Simulation summary

crystal & space group & system & method & remark & result \\
\hline
a-InGaZnO$_4$ model prepared by cooling at 3 K/ps & - & O atom (bonded to 1 In, 1 Ga and 2 Zn; 2.50 Å from the defect) at an O vacancy holding one H (charge -1; as H on metal; the missing O was bonded to 2 Ga and 1 Zn; nearest metals Zn at 1.4 Å, Ga at 1.4 Å, Ga at 2.0 Å, Zn at 3.4 Å and Zn at 3.7 Å) & LAK on r2SCAN geometries & such values missed their lab check; a learned potential made the glass; it may ionize in a larger cell; metals trap two of the electrons, and in HSE06 such forms are almost never as stable as charge +1 & ¹⁷O C_Q 1.82 MHz \\
alpha-quartz SiO2 & P3221 & interstitial Ag, net spin 1 μB at charge 0 and 0 μB at charge -1, in a metastable form at charge -1 & HISS & one charge is never the lowest (negative U); such values missed their lab check & Franck–Condon shift d$_{FC}$ in charge state 0, from the geometry of charge state -1 1.45 eV; S (q = 0, from the q = -1 geometry) 38; effective phonon energy at charge 0, 0/-1 configuration coordinate 32 meV; Franck–Condon shift d$_{FC}$ in charge state -1, from the geometry of charge state 0 1.52 eV; S (q = -1, from the q = 0 geometry) 35; effective phonon energy at charge -1, 0/-1 configuration coordinate 36 meV \\
individual Ru ad-atom on Ru(0001) whose topmost layer has one in four atoms replaced by Ag & - & - & transition-state theory on RPBE with PBEsol's prefactor & not checked against measurements; the added element's arrangement is assumed & rate constant k$_{hop}$(25 °C) per path, easiest direction 3.4e-19 s⁻¹; rate constant k$_{hop}$(100 °C) per path, easiest direction 6.3e-13 s⁻¹; rate constant k$_{hop}$(250 °C) per path, easiest direction 8.8e-06 s⁻¹; rate constant k$_{hop}$(400 °C) per path, easiest direction 0.081 s⁻¹ \\
a-HfO$_2$ slab with 6.7 surface OH per nm² & - & reaction O-H* + MoO2Cl2 → O-MoOCl2(OH)*, A = 1.19 nm² per cell & HSE06-D3(BJ)//r2SCAN+rVV10 & r2SCAN+rVV10 missed its lab check on barriers; a higher saddle may lie on the way; one patch of a glass that a learned potential made & reaction barrier from the adsorbed state 0.27 eV; saddle-point energy relative to the isolated reactants -1.61 eV \\